Within DFT-PBE, Ga$_{2}$ScAl$_{3}$B$_{2}$N$_{8}$ [Cm, No. 8] is found to have an enthalpy of formation of -0.9 eV/atom.

scandium tantalate [Cmc2$_{1}$, No. 36] was studied in DFT-PBE, where its enthalpy of formation equals -3.1 eV/atom.

Within DFT-PBEsol, PZT 50/50 [Amm2, No. 38] is found to have an enthalpy of formation of -2.4 eV/atom.

bulk Janus 3R-MoSSe was studied in optB86b-vdW (remark: doubtful: it includes the strain energy of another functional's geometry), where its enthalpy of formation equals -0.9 eV/atom.